Simulation summary

Q: What does HSE06 give for Be31CaTe32 (space group P-43m)?
A: The calculated band-gap energy is 2.7 eV.

Q: What does r²SCAN give for Ti5ScN4 (space group P-1)?
A: The bulk modulus B0 is 196 GPa.

Q: What does HSE06 give for FeSbO4 (space group P-421m)?
A: The calculated lowest direct bandgap is 3.53 eV, the ρ is 6.08 g/cm3 and the energy relative to competing phases is -73 meV per atom.
In experiments on FeSbO4 (rutile, P42/mnm), the density is 6 g/cm³ (powder).

Q: What does r²SCAN give for a (114) slab of scheelite-type VYO4?
A: The surface energy γ is 1.0 J/m².

Q: What does r²SCAN give for Au2Pd5Fe2 (space group C2/m)?
A: The ρ is 12.70 g/cm3, the cohesive energy Ec is 4.18 eV atom⁻¹ and the electronic density of states at the Fermi level N(EF) is 0.435 per eV per atom.

Q: What does r²SCAN+U+rVV10 give for TiVO5H (space group P-1)?
A: The ρ is 4.00 g/cm3 and the energy relative to competing phases is 37 meV per atom.

Task: estimate the r²SCAN result for a (001) slab of PbIr4SrGe2Si2 (space group P4/mmm).
Answer: electron work function 3.6 eV

Q: What does r²SCAN+U ΔSCF, scaled to measurement give for Al2Sr3Li2ON4 (space group P2_1/c)?
A: The estimated lowest 4f→5d absorption energy of Ce³⁺ is 2.07 eV.

Q: What does r²SCAN give for Rh16Sr5O32 (space group P2/m)?
A: The mean atomic volume is 14 Å3/atom.

Task: estimate the r²SCAN+rVV10 result for diamond-cubic Ge.
Answer: bulk modulus B0 74 GPa
When it is measured, the bulk modulus is 75 GPa (4-coordinated).

Q: What does r²SCAN give for Nb6Ca5NaO19 (space group Cmc2_1)?
A: The net magnetization is 0.0 Bohr magnetons per atom.

Task: estimate the r²SCAN result for a (100) slab of CoLiSi2O6 (space group C2/c) (non-spin-polarized) (remark: may be polar).
Answer: surface energy γ 1.9 J/m²